{"formula": "Li₂V₃O₅ (lithium vanadium oxide)", "sg": "P4₁, #76", "xc": "r²SCAN+U", "largest altermagnetic splitting [eV]": 0.23, "mean altermagnetic splitting [eV]": 0.037, "lead of the best altermagnetic order over the best other [meV per magnetic atom]": 31.9}
{"formula": "AgPdF₃ (silver palladium fluoride)", "sg": "R-3c, #167", "xc": "r²SCAN", "largest altermagnetic splitting [eV]": 0.13, "mean altermagnetic splitting [eV]": 0.017, "lead of the best altermagnetic order over the best other [meV per magnetic atom]": 52.8}
{"formula": "Fe₂VO₅ (iron vanadium oxide)", "sg": "C2/c, #15", "xc": "r²SCAN+U", "largest altermagnetic splitting [eV]": 0.45, "mean altermagnetic splitting [eV]": 0.166, "lead of the best altermagnetic order over the best other [meV per magnetic atom]": 19.5}
{"formula": "Cu₂BeO₃ (copper beryllium oxide)", "sg": "P-4m2, #115", "xc": "r²SCAN+U", "largest altermagnetic splitting [eV]": 0.98, "mean altermagnetic splitting [eV]": 0.287, "lead of the best altermagnetic order over the best other [meV per magnetic atom]": 8.9}
{"formula": "V₂SiO₅", "sg": "Fddd, #70", "xc": "r²SCAN+U", "largest altermagnetic splitting [eV]": 0.16, "mean altermagnetic splitting [eV]": 0.044, "lead of the best altermagnetic order over the best other [meV per magnetic atom]": 0.8}
{"formula": "Co2O(AsO4)", "sg": "C2/c", "xc": "r²SCAN", "largest altermagnetic splitting [eV]": 0.33, "mean altermagnetic splitting [eV]": 0.052, "lead of the best altermagnetic order over the best other [meV per magnetic atom]": 47.2}
{"formula": "schafarzikite-type CoAs₂O₄", "xc": "r²SCAN+U", "largest altermagnetic splitting [eV]": 0.21, "mean altermagnetic splitting [eV]": 0.029, "lead of the best altermagnetic order over the best other [meV per magnetic atom]": 2.7}
{"formula": "DyCrO₃ (dysprosium chromium oxide)", "sg": "R3c, #161", "xc": "r²SCAN+U", "largest altermagnetic splitting [eV]": 0.14, "lead of the best altermagnetic order over the best other [meV per magnetic atom]": 9.0}
{"formula": "YMnSiO₅", "sg": "C2/c, #15", "xc": "r²SCAN", "largest altermagnetic splitting [eV]": 0.30, "mean altermagnetic splitting [eV]": 0.069, "lead of the best altermagnetic order over the best other [meV per magnetic atom]": 0.3}
{"formula": "BiCrO₃ (bismuth chromium oxide)", "sg": "Ima2, #46", "xc": "r²SCAN+U", "largest altermagnetic splitting [eV]": 0.31, "mean altermagnetic splitting [eV]": 0.056, "lead of the best altermagnetic order over the best other [meV per magnetic atom]": 0.0}
{"formula": "YTi2O5", "sg": "Pmn21", "xc": "r²SCAN+U", "largest altermagnetic splitting [eV]": 0.00, "mean altermagnetic splitting [eV]": 0.001, "lead of the best altermagnetic order over the best other [meV per magnetic atom]": -0.8}
{"formula": "Fe₂O(AsO₄)", "sg": "C2/c, #15", "xc": "r²SCAN+U", "largest altermagnetic splitting [eV]": 0.42, "mean altermagnetic splitting [eV]": 0.089}
{"formula": "Sr₂AlGeRu₂O₁₀", "sg": "P2/c, #13", "xc": "r²SCAN", "largest altermagnetic splitting [eV]": 0.23, "mean altermagnetic splitting [eV]": 0.063, "lead of the best altermagnetic order over the best other [meV per magnetic atom]": 3.1}
{"formula": "La₂Cu₂O₅ (lanthanum copper oxide)", "sg": "Cc, #9", "xc": "r²SCAN+U", "largest altermagnetic splitting [eV]": 0.15, "mean altermagnetic splitting [eV]": 0.029, "lead of the best altermagnetic order over the best other [meV per magnetic atom]": -2.2}
{"formula": "Fe2TiO5", "sg": "Cc", "xc": "r²SCAN+U", "largest altermagnetic splitting [eV]": 0.20, "mean altermagnetic splitting [eV]": 0.053, "lead of the best altermagnetic order over the best other [meV per magnetic atom]": 31.9}
{"formula": "ZnCoO2", "sg": "Pna21", "xc": "r²SCAN+U", "largest altermagnetic splitting [eV]": 0.04, "mean altermagnetic splitting [eV]": 0.008, "lead of the best altermagnetic order over the best other [meV per magnetic atom]": 2.5}
{"formula": "CaMnO2", "sg": "I-42d", "xc": "r²SCAN", "largest altermagnetic splitting [eV]": 0.04, "mean altermagnetic splitting [eV]": 0.007, "lead of the best altermagnetic order over the best other [meV per magnetic atom]": 35.9}
{"formula": "MnFeF₆ (manganese iron fluoride)", "sg": "C2/c, #15", "xc": "r²SCAN+U", "largest altermagnetic splitting [eV]": 0.33, "mean altermagnetic splitting [eV]": 0.107, "lead of the best altermagnetic order over the best other [meV per magnetic atom]": 2.9}
{"formula": "AgFeF5", "sg": "C2/c", "xc": "r²SCAN+U", "largest altermagnetic splitting [eV]": 0.09, "mean altermagnetic splitting [eV]": 0.016, "lead of the best altermagnetic order over the best other [meV per magnetic atom]": 11.3}
{"formula": "FeTaO4", "sg": "I41md", "xc": "r²SCAN+U", "largest altermagnetic splitting [eV]": 0.60, "mean altermagnetic splitting [eV]": 0.107, "lead of the best altermagnetic order over the best other [meV per magnetic atom]": 13.2}
{"formula": "SrV₄O₉ (strontium vanadium oxide)", "sg": "P4/n, #85", "xc": "r²SCAN+U", "largest altermagnetic splitting [eV]": 0.07, "mean altermagnetic splitting [eV]": 0.024, "lead of the best altermagnetic order over the best other [meV per magnetic atom]": -0.1}
{"formula": "Ca₄RuO₆ (calcium ruthenium oxide)", "sg": "R-3c, #167", "xc": "r²SCAN", "largest altermagnetic splitting [eV]": 0.01, "mean altermagnetic splitting [eV]": 0.001, "lead of the best altermagnetic order over the best other [meV per magnetic atom]": 4.0}
{"formula": "PbCu₂PtO₄ (lead copper platinum oxide)", "sg": "I4mm, #107", "xc": "r²SCAN+U", "largest altermagnetic splitting [eV]": 0.18, "mean altermagnetic splitting [eV]": 0.039, "lead of the best altermagnetic order over the best other [meV per magnetic atom]": 0.0}
{"formula": "FeVO4", "sg": "Cc", "xc": "r²SCAN+U", "largest altermagnetic splitting [eV]": 0.58, "mean altermagnetic splitting [eV]": 0.090, "lead of the best altermagnetic order over the best other [meV per magnetic atom]": 7.5}